aqueous conversion of [Ti(C4H3O5)(OH)(H2O)2] (distorted octahedral, singlet, ligand bound by 1 alcohol O and 2 carboxyl O) to [Ti(C4H5O5)(OH)3] (octahedral, singlet, ligand bound by 1 alcohol OH and 2 carboxyl O, protonated at carboxyl O and coordinated alcohol O), balanced by liquid water; ligand, in any protonation state: L-malate by LC-ωPBE-D3(BJ)/SMD//B3LYP-D4 with no outer waters (remark: not checked against measurements) -> ΔG° at 25 °C 10.8 kJ mol⁻¹